Calculated properties

We ran MACE-MPA-0 (machine-learned potential) on TiTaGe2Si2 (F222) and found that its volume per atom is 15.2 Å^3/atom.

We ran MEAM (force field) on tetragonal Mn-Co compound MnCo3 (P4/mmm, tetragonal) (remark: without LO-TO splitting) and found that its ω_max(Γ) is 248 cm^-1.

When the (001) surface of orthorhombic Ba2CuO3 (barium copper oxide) (Immm, orthorhombic) (13.0 Å thick film) is calculated with PET-OMat-S (machine-learned potential), the surface energy is 0.37 J m-2.

When a (10-10) film of TaMoN2 (about 8 Å thick) is calculated with DFT (PBE), the WF is 4.36 eV.